DFT results

Calculations on Ti3Co4Ga in R-3m with DFT-r2SCAN yield a net magnetic moment of 0.38 μB per atom.
Calculations on ScMn4Ga8 in I4/mmm with DFT-r2SCAN yield a net magnetic moment of 0.78 μB per atom.
Calculations on SrLa3Fe4O12 in Pm with r2SCAN+U yield a net magnetic moment of 0.00 μB per atom.
Calculations on CoRuS4 in P21/c with DFT-r2SCAN yield a net magnetic moment of 0.17 μB per atom.
With r2SCAN+rVV10, we obtain for K2TaBr2Cl4 in C2/m a net magnetic moment of 0.00 μB per atom.
Calculations on NaLa2PtO6 in P21/c with DFT-r2SCAN yield a net magnetic moment of 0.10 μB per atom.
Calculations on Ti3CoIr2GaAl2 in Amm2 with DFT-r2SCAN yield a net magnetic moment of 0.00 μB per atom.
With r2SCAN+U, we obtain for ZnCr2O(PO4)2 in Pnma a net magnetic moment of 0.43 μB per atom.